First-principles data

gaseous PtCCl2O in the saturated vapor over solid Pt2(CO)2Cl4, molecular crystal, space group P42/m, 2 formula units per primitive cell by rev-vdW-DF2 (remark: this method missed its lab check on differences between like compounds; melting and decomposition are ignored; this method overstates metal-organics' vapor pressures, on average over tenfold; this functional's sublimation energies depend on the pseudopotentials) → mole fraction (at the temperature where the vapor pressure is 1 Torr) 3.1e-15
α-Al2O3, Zr–Cl defect pair (ZrAl–ClO), charge +1, spin 1/2, about C1 symmetry, nucleus: Al with 5 O at 1.77 to 2.03 Å and 1 Cl at 2.13 Å, 4.09 Å from the atom with the most spin by DFT-HSE06 (remark: the isotropic part lacks core polarization) → principal ²⁷Al hyperfine value (smallest in size) 28.8 MHz, principal ²⁷Al hyperfine value (middle in size) 29.0 MHz, principal ²⁷Al hyperfine value (largest in size) 34.2 MHz
a-In-Ga-O (cation ratio In:Ga = 2:1), O atom (bonded to 2 In and 1 Ga; 3.95 Å from the defect) at interstitial H (charge -1; as a hydroxyl; nearest metals Ga at 2.4 Å, In at 2.5 Å, In at 2.7 Å, In at 2.9 Å and In at 3.0 Å) by DFT-r2SCAN (remark: such values missed their lab check; a learned potential made the glass; the structure isn't a minimum in HSE06; it may ionize in a larger cell; metals trap two of the electrons, and in HSE06 such forms are almost never as stable as charge +1) → quadrupole coupling C_Q of ¹⁷O 5.16 MHz, field-gradient asymmetry η 0.74
product complex of the gas-phase abstraction Ru(Me-amd)2(CO)2 + OH → Ru(CH3NC(CH2)NCH3)(Me-amd)(CO)2 + H2O, doublet; Me-amd: N,N'-dimethylacetamidinate by r2SCAN-D4//ωB97X-D3(BJ) (remark: not checked against measurements) → enthalpy at 298 K relative to the separated reactants -132.1 kJ/mol
H-terminated Ge(111) (one H per surface Ge atom), etch step (*Ge)2Ge(OH)2 + HF(g) → (*Ge)GeF(OH)2 + *GeH (HF breaking the Ge-Ge back bond; once the site has reacted with 1 H2O), 1.25 nm² surface cell by transition-state theory on RPBE//r2SCAN+rVV10 (remark: r2SCAN+rVV10 missed its lab check on barriers; a higher saddle may lie on the way) → log10 of the rate of crossing the barrier in s⁻¹ (from the gas at 1 Torr, per free site, 25 °C) -21.1, log10 of the rate of crossing the barrier in s⁻¹ (from the gas at 1 Torr, per free site, 250 °C) -11.0, log10 of the rate of crossing the barrier in s⁻¹ (from the gas at 1 Torr, per free site, 600 °C) -5.5, log10 of the rate constant of crossing the barrier in s⁻¹ (from the adsorbed state, 25 °C) -16.2, log10 of the rate constant of crossing the barrier in s⁻¹ (from the adsorbed state, 250 °C) -3.7, log10 of the rate constant of crossing the barrier in s⁻¹ (from the adsorbed state, 600 °C) 3.0
low-density amorphous InGaZnO4 (5.53 g/cm³), O atom (bonded to 1 In, 1 Ga and 1 Zn; 2.80 Å from the defect) at an O vacancy holding one H (charge -1; as H on metal; the missing O was bonded to 1 Ga and 2 Zn; nearest metals Zn at 1.2 Å, Zn at 1.8 Å, Ga at 1.9 Å, Zn at 3.3 Å and Ga at 3.8 Å) by LAK on r2SCAN geometries (remark: such values missed their lab check; a learned potential made the glass; it may ionize in a larger cell; metals trap two of the electrons, and in HSE06 such forms are almost never as stable as charge +1) → quadrupole coupling C_Q of ¹⁷O 4.94 MHz
N occupying the oxygen site in amorphous 3:1:1 In-Ga-Zn oxide, O site, original bond lengths 1.92 Å (Zn), 2.06 Å (In), 2.08 Å (In), Fermi energy at the CBM, relative to ½N2 and ½O2 by DFT-r2SCAN (remark: a learned potential made the glass; not checked against measurements, and a related check on crystals missed; one site in one model; includes a lasting rearrangement of the glass) → formation energy (charge +1) 4.73 eV
initially bare tetragonal SrTiO3(001), SrO-ended, after replacing 5.0 O per nm² by 2 F each, 1.21 nm² cell by r2SCAN+rVV10 (remark: a rebuilt layer, which a real surface needn't reach) → number of broken back bonds in the cell 13